Calculated properties

According to GGA-PBEsol, Cu2TiF6 (space group P-31m) (remark: doubtful: the cell is unstable against strain in DFT) has an elastic modulus C11 of 95.49 GPa, an elastic modulus C12 of 83.32 GPa, an elastic modulus C13 of 84.91 GPa, an elastic modulus C33 of 122.9 GPa and an elastic modulus C44 of -32.95 GPa.